At the r²SCAN+rVV10 level, the (01-12) surface plane of rhombohedral Tl7Pb15Bi5O (space group R3m, No. 160) shows a surface energy γ of 0.44 J m⁻².

According to r²SCAN+U, cubic Mg6MnVO8 (space group Fm-3m, No. 225) has a ΔE_f of -2.77 eV per atom.

According to RPBE, the (010) surface plane of orthorhombic sodium yttrium orthosilicate (space group Pnma, No. 62) has a DFT-RPBE adsorption energy E_ads of H of 1.06 eV.

At the LDA level, the (20-25) surface of Ca2Pd6Si (space group R-3m) shows a workfunction of 4.50 eV.

At the r2SCAN level, LiCaP (space group Pnma) shows a V/N of 19.0 Å³/atom.

According to r2SCAN, Ir4B5 (space group P63/mmc) has a ΔE_f of -0.17 eV per atom.

At the DD-RSH-CAM with spin-orbit coupling level, orthorhombic Cd6Zn(SH)S6Cl (space group Pmn21, No. 31) shows a calculated energy band gap of 3.15 eV.

According to r2SCAN, the (100) surface plane of cubic Na3Sr2Th3F18 (space group I-43m, No. 217) has a surface energy γ of 0.88 J m⁻².

At the r²SCAN+rVV10 level, Ac4SbSi2O8Cl (space group P21/m) shows a theoretical density of 7.32 g/cc and a cohesive energy of the solid of 6.55 eV per atom.

According to r2SCAN, rhombohedral Co3Al5O12 (space group R3, No. 146) has a magnetization M of 0.00 Bohr magnetons per atom.

At the r2SCAN level, monoclinic DyRuSi2 (space group P21/m, No. 11) shows a V/N of 17.5 Å³/atom.

At the r2SCAN level, TiV2O7 (space group C2/c) shows a magnetization M of 0.00 Bohr magnetons per atom.

At the r2SCAN level, Y5Ni3 (space group Cmcm) (remark: the magnetic order is undecided) shows a magnetization M of 0.12 Bohr magnetons per atom.

According to HSE06 with spin-orbit coupling where it matters, at 300 K, triclinic AgGaSi3H2Br2Cl (space group P-1, No. 2) has a density of states effective mass of holes calculated with the HSE06 hybrid functional of 1.16 m_0.

At the G0W0 with the Bethe-Salpeter equation (from r²SCAN) level, monoclinic Zr3Sn7O20 (space group P2/m, No. 10) shows a calculated optical bandgap at the G0W0/BSE level of 3.53 eV, a G0W0-BSE energy of the first direct exciton of 3.53 eV and a calculated binding energy of the exciton associated with the optical gap of 0.25 eV.

At the r2SCAN level, cubic MgZn3O4 (space group P-43m, No. 215) shows a magnetization M of 0.00 Bohr magnetons per atom.